TlFe3Te3 (P2_1/m); r2SCAN+rVV10; formation energy: -0.12 eV/atom
Li2SnGeS4 (I-42m); r2SCAN, averaged at 300 K; mean hole mass: 0.69 mₑ
ThNiAl (P-62m); r2SCAN; volume: 19.3 Å³/atom
YRhB4 (Cmmm); a learned potential, quasi-harmonic to first order, on a structure that the potential relaxed and DFT didn't; thermal expansion along c at 300 K by a learned potential: 9.6 10⁻⁶/K
TiRu3C (Pm-3m); r2SCAN; net magnetic moment: 0.00 μB/atom
LiMgPdPt (F-43m); PBEsol; resistivity at 300 K of a square wire 8 nm wide: 17.1 μΩ cm
PbSbTe2 (R-3m); r2SCAN, for the best-conducting or the mean polarisation; energy of the lowest plasmon for the best-conducting or the mean polarisation: 15.47 eV
Sc2Zr2MoTc7 (Pmmm); r2SCAN; density: 8.95 g/cm³; energy above competing phases: 106 meV/atom; cohesive energy: 5.96 eV/atom; states at Fermi level: 0.77 per eV per atom
Rb2GeF6 (P6_3mc); G0W0 with spin-orbit coupling; calculated band gap: 11.46 eV
La2O2BrCl (P4mm); r2SCAN; volume: 20.7 Å³/atom
Ga2GeSe2 (P3m1); DD-RSH-CAM with spin-orbit coupling; calculated excess of the least direct gap over the band gap by DD-RSH-CAM: 0.00 eV
Li2CaPb (Fm-3m); r2SCAN; net magnetic moment: 0.00 μB/atom